DFT-r2SCAN gives CuRhGeS4 (Imma) an electron effective mass for density of states calculations of 0.43 m0, a CB effective density of states at 300 K of 7e+18 cm⁻³, an energy separation between the two lowest conduction bands of 0.37 eV, an effective mass of a hole (m*h) of 0.90 m0, a hole DOS effective mass of 1.6 m0 and a hole effective density of states (Nv) at 300 K of 5.1e+19 cm⁻³.
DFT-r2SCAN predicts that Cs3DyNd2O6 (C2/m, monoclinic) has an electron effective mass for density of states calculations of 1.1 m0, a CB effective density of states at 300 K of 3.1e+19 cm⁻³, an energy separation between the two lowest conduction bands of 0.98 eV, an effective mass of a hole (m*h) of 2.9 m0, a hole DOS effective mass of 7.8 m0 and a hole effective density of states (Nv) at 300 K of 5.4e+20 cm⁻³.
r²SCAN+U gives Cs2F6MgMn (R3m, rhombohedral) an electron effective mass for density of states calculations of 0.38 m0, a CB effective density of states at 300 K of 5.8e+18 cm⁻³, an energy of the next same-spin conduction band above the lowest conduction band of 0.62 eV, an energy of the opposite-spin conduction band minimum above the CBM of 0.04 eV, a hole DOS effective mass of 25 m0 and a hole effective density of states (Nv) at 300 K of 3.1e+21 cm⁻³.
r²SCAN+U+rVV10 predicts that Br6NaPuV (P-31c, trigonal) has an electron effective mass for density of states calculations of 22 m0, a CB effective density of states at 300 K of 2.6e+21 cm⁻³, an energy of the next same-spin conduction band above the lowest conduction band of 0.00 eV, an energy of the opposite-spin conduction band minimum above the CBM of 1.66 eV, a hole DOS effective mass of 24 m0 and a hole effective density of states (Nv) at 300 K of 3e+21 cm⁻³.
DFT-r2SCAN gives F6Rb2ScTl (R-3, rhombohedral) an electron effective mass for density of states calculations of 2.6 m0, a CB effective density of states at 300 K of 1.1e+20 cm⁻³, an energy separation between the two lowest conduction bands of 0.67 eV, an effective mass of a hole (m*h) of 1.9 m0, a hole DOS effective mass of 4.1 m0 and a hole effective density of states (Nv) at 300 K of 2e+20 cm⁻³.
r²SCAN+rVV10 predicts that C10H4Cl4N2O2 (C2/c, monoclinic) has an electron effective mass for density of states calculations of 6.5 m0, a CB effective density of states at 300 K of 4.2e+20 cm⁻³, an energy separation between the two lowest conduction bands of 0.00 eV, an effective mass of a hole (m*h) of 3.9 m0, a hole DOS effective mass of 7.4 m0 and a hole effective density of states (Nv) at 300 K of 5.1e+20 cm⁻³.
r²SCAN+U gives Cl3FNiTl2 (Immm, orthorhombic) an electron effective mass for density of states calculations of 8.3 m0, a CB effective density of states at 300 K of 6e+20 cm⁻³, an energy of the next same-spin conduction band above the lowest conduction band of 0.36 eV, an effective mass of a hole (m*h) of 0.73 m0, a hole DOS effective mass of 1.8 m0 and a hole effective density of states (Nv) at 300 K of 6.1e+19 cm⁻³.
DFT-r2SCAN predicts that O6PaTeTl (P-31c, trigonal) has an electron effective mass for density of states calculations of 20 m0, a CB effective density of states at 300 K of 2.2e+21 cm⁻³, an energy separation between the two lowest conduction bands of 0.00 eV, an effective mass of a hole (m*h) of 0.93 m0, a hole DOS effective mass of 1.0 m0 and a hole effective density of states (Nv) at 300 K of 2.6e+19 cm⁻³.